First-principles data

| Crystal | System | Method | Remark | Result |
|---|---|---|---|---|
| amorphous HfO2 with 6.7 OH/nm² | (cyclopentadienyl)trimethoxohafnium adsorbed on a full inhibitor layer of (dimethylamino)trimethylsilane (bound by SiMe3(NMe2) + H* → SiC3H9* + C2H7N; 2.5 per nm²), 1.19 nm² supercell | r2SCAN+rVV10 | one patch of a glass that a learned potential made | shortest distance from the molecule's O to the surface's H 2.15 Å; height of the precursor's Hf above the undisturbed layer's top heavy atom -0.2 Å; net Bader charge of the adsorbed molecule -0.01 e |
| model SiOCH: methylated a-SiO2, 2.8 Si-CH3 nm⁻², 1.4 OH nm⁻² | reaction O-H* + Cu(hfac)2 → O-Cu(hfac)* + Hhfac (Cu(hfac)2 = bis(hexafluoroacetylacetonato)copper), 2.90 nm² supercell | r2SCAN+rVV10 | one patch of a glass that a learned potential made; the slab may have a lower form | lower bound on the transition state's imaginary frequency 92 cm-1; zero-point correction to the transition-state energy (relative to the separated reactants) 0.03 eV |
| clean (100) surface of TiN | Mo(CO)6 adsorbed on a full inhibitor layer of butyltrihydroxysilane (bound by Si(nBu)(OH)3 → SiC4H11O3* + ½ H2; 5.6 per nm²), less one molecule per cell,, 1.78 nm² supercell | r2SCAN+rVV10 | its electronic state is in doubt | shortest distance from the molecule's O to an inhibitor's H 2.53 Å; height of the precursor's Mo above the undisturbed layer's top heavy atom 1.9 Å; net Bader charge of the adsorbed molecule -0.03 e |
| bare Cu(111) surface | reaction Co(iPr-amd)2 → C16H33CoN4* + H* (by C-H scission; Co(iPr-amd)2 = bis(N,N'-diisopropylacetamidinato)cobalt), 1.48 nm² supercell | r2SCAN+rVV10 | this method missed its lab check on barriers; a lower, reacted state exists; the adsorbed molecule has a nearly broken bond | activation barrier (from the adsorbed state) 0.89 eV |
| W(110), with half a layer of O in threefold hollows (2×1) | reaction RuCp2 → C10H9Ru* + H* (by C-H scission, on the surface's metal atoms; RuCp2 = bis(cyclopentadienyl)ruthenium), 1.13 nm² cell, gas at 10 Pa | transition-state theory on rev-vdW-DF2//r2SCAN+rVV10 | this method missed its lab check on sticking probabilities; assumes that the H is carried off | log10 of the net rate per site in s⁻¹, ignoring competing reactions (150 °C) 0.0; log10 of the net rate per site in s⁻¹, ignoring competing reactions (250 °C) 0.0; log10 of the net rate per site in s⁻¹, ignoring competing reactions (350 °C) 0.0; log10 of the net rate per site in s⁻¹, ignoring competing reactions (450 °C) 0.0 |
| bare Ru(0001) | bis(ethylcyclopentadienyl)ruthenium adsorbed on a full inhibitor layer of imidazole (bound by imidazole → C3H3N2* + ½ H2; 4.4 per nm²), less one molecule per cell,, 1.57 nm² cell, gas at 10 Pa | transition-state theory on rev-vdW-DF2//r2SCAN+rVV10 | not checked against measurements; with estimated vibrations | log10 of the equilibrium fractional coverage by the intact molecule, ignoring reactions (250 °C) -7.5 |